r2SCAN+U predicts that NaCo7F16 (C2) has an E_f of -2.36 eV/atom. r2SCAN gives ThPaN2 (P4/mmm, #123) an E_f of -1.72 eV/atom. r2SCAN+rVV10 predicts that Ba6Sb2Te3 (R-3c, #167) has an E_f of -1.59 eV/atom. r2SCAN predicts that Ge5TeSe4 (Pm, #6) has an E_f of -0.14 eV/atom. PBE0 predicts that NdAsO4 (P21/c) has an E_f of -2.46 eV/atom. HSEsol predicts that Sr5V3O13 (P-6, #174) has an E_f of -2.95 eV/atom. PBEsol gives La3Pd3Pb2 (P63/mcm) an E_f of -0.62 eV/atom. HSE06 gives NaYBe13Se15 (P-6c2, #188) an E_f of -0.55 eV/atom. r2SCAN+rVV10 predicts that InGa2Te3 (C2/m) has an E_f of -0.39 eV/atom. r2SCAN predicts that Zr7WB16 (R-3m, #166) has an E_f of -0.96 eV/atom. r2SCAN+rVV10 predicts that Cs2Pt2In (Immm, #71) has an E_f of -0.25 eV/atom. r2SCAN+rVV10 gives Rb8Hg4AlVSi2Te16 (P-42m, #111) an E_f of -0.68 eV/atom. r2SCAN predicts that CsGaTeS (C2/c, #15) has an E_f of -1.10 eV/atom. r2SCAN predicts that KRh3O6 (P-6m2, #187) has an E_f of -1.07 eV/atom. r2SCAN gives Ba6PbGe14Si9O54 (Pm, #6) an E_f of -2.42 eV/atom. r2SCAN predicts that MgAuScO3 (R3m) has an E_f of -2.60 eV/atom.